r²SCAN shifted to the HSE06 gap gives Rb3Ho2ErO6 in C2/m a refractive index at 589 nm (perpendicular to the ab plane) of 1.81, a refractive index at 589 nm (along a) of 1.87 and a refractive index at 589 nm (along b) of 1.87.
r²SCAN+rVV10 shifted to the HSE06 gap predicts that C10H4S4 in C222_1 has a refractive index at 589 nm (along a) of 2.01, a refractive index at 589 nm (along b) of 2.26 and a refractive index at 589 nm (along c) of 2.11.
r²SCAN+rVV10 shifted to the HSE06 gap gives C7H5O2I in P2_1 a refractive index at 589 nm (nearly perpendicular to the bc plane) of 1.84, a refractive index at 589 nm (along b) of 2.19 and a refractive index at 589 nm (at 9° from c) of 2.53.
r²SCAN shifted to the HSE06 gap gives Ag5PS4Cl2 in Amm2 a refractive index at 589 nm (along a) of 2.45, a refractive index at 589 nm (along b) of 2.53 and a refractive index at 589 nm (along c) of 2.42.
r²SCAN+rVV10 shifted to the HSE06 gap gives CH7F5N4Zr in Pnma a refractive index at 589 nm (along a) of 1.58, a refractive index at 589 nm (along b) of 1.49 and a refractive index at 589 nm (along c) of 1.58.
r²SCAN+rVV10 shifted to the HSE06 gap predicts that AgAlTeSe in Cc has a refractive index at 589 nm (at 9° from c) of 2.82, a refractive index at 589 nm (along b) of 2.85 and a refractive index at 589 nm (nearly perpendicular to the bc plane) of 2.89.
r²SCAN+rVV10 shifted to the HSE06 gap predicts that Mg2SeBr2 in R-3m has a refractive index at 589 nm (across c) of 2.13 and a refractive index at 589 nm (along c) of 2.08.
r²SCAN+U+rVV10 shifted to the HSE06 gap gives LiVCl4 in P-1 a refractive index at 589 nm (at 62° from a) of 1.84, a refractive index at 589 nm (at 28° from a) of 1.95 and a refractive index at 589 nm (at 28° from b) of 2.07.
r²SCAN+U shifted to the HSE06 gap gives CaLa3Co2O8 in Cm a refractive index at 589 nm (along c) of 1.69, a refractive index at 589 nm (along b) of 1.46 and a refractive index at 589 nm (along a) of 2.19.
r²SCAN+U shifted to the HSE06 gap predicts that orthorhombic NH4MnF3 perovskite has a refractive index at 589 nm (along a) of 1.51, a refractive index at 589 nm (along b) of 1.50 and a refractive index at 589 nm (along c) of 1.51. Experiment gives NH4MnF3 (cubic perovskite, Pm-3m) a refractive index of 1.493 (visible range).
r²SCAN shifted to the HSE06 gap predicts that BiSnF5 in C2/c has a refractive index at 589 nm (along b) of 1.74, a refractive index at 589 nm (at 13° from a) of 1.76 and a refractive index at 589 nm (at 32° from c) of 1.80.
r²SCAN+U shifted to the HSE06 gap gives InCrF6 in R-3 a refractive index at 589 nm (across c) of 1.53 and a refractive index at 589 nm (along c) of 1.54.
r²SCAN+rVV10 shifted to the HSE06 gap predicts that CsTmS2 in P63/mmc has a refractive index at 589 nm (across c) of 2.28 and a refractive index at 589 nm (along c) of 2.23.
r²SCAN+rVV10 shifted to the HSE06 gap gives LaAsO3 in R-3m a refractive index at 589 nm (across c) of 1.92 and a refractive index at 589 nm (along c) of 1.86.
r²SCAN shifted to the HSE06 gap predicts that CsHf2(PO4)3 in R-3c has a refractive index at 589 nm (across c) of 1.68 and a refractive index at 589 nm (along c) of 1.70.
r²SCAN shifted to the HSE06 gap gives AgNbO3 in R-3 a refractive index at 589 nm (across c) of 2.32 and a refractive index at 589 nm (along c) of 2.21.
r²SCAN shifted to the HSE06 gap predicts that AgCuF3 in C2/c has a refractive index at 589 nm (along b) of 1.82, a refractive index at 589 nm (at 16° from a) of 1.82 and a refractive index at 589 nm (at 19° from c) of 1.87.
r²SCAN shifted to the HSE06 gap gives Ba2In2Si3O10S in Pca2_1 a refractive index at 589 nm (along a) of 1.84, a refractive index at 589 nm (along b) of 1.86 and a refractive index at 589 nm (along c) of 1.82.
r²SCAN+rVV10 shifted to the HSE06 gap gives C8H5NO3 in P2_1/c a refractive index at 589 nm (at 40° from a) of 1.51, a refractive index at 589 nm (at 33° from c) of 2.11 and a refractive index at 589 nm (along b) of 2.16.
r²SCAN shifted to the HSE06 gap predicts that TlY(SO4)2 in P-3m1 has a refractive index at 589 nm (across c) of 1.63 and a refractive index at 589 nm (along c) of 1.65.
r²SCAN+rVV10 shifted to the HSE06 gap gives C5H7BrO2Pd in P-1 a refractive index at 589 nm (at 39° from a) of 1.74, a refractive index at 589 nm (at 42° from b) of 1.93 and a refractive index at 589 nm (at 23° from c) of 2.02.
r²SCAN+rVV10 shifted to the HSE06 gap gives Sr3GeS4 in Pmn2_1 a refractive index at 589 nm (along a) of 2.51, a refractive index at 589 nm (along b) of 2.47 and a refractive index at 589 nm (along c) of 2.46.
r²SCAN+U shifted to the HSE06 gap gives ZnVO3 in Pnma a refractive index at 589 nm (along a) of 3.01, a refractive index at 589 nm (along b) of 2.50 and a refractive index at 589 nm (along c) of 2.70.
r²SCAN+rVV10 shifted to the HSE06 gap predicts that AsSeI in P21/c has a refractive index at 589 nm (at 5° from a) of 3.01, a refractive index at 589 nm (nearly perpendicular to the ab plane) of 3.80 and a refractive index at 589 nm (along b) of 4.13.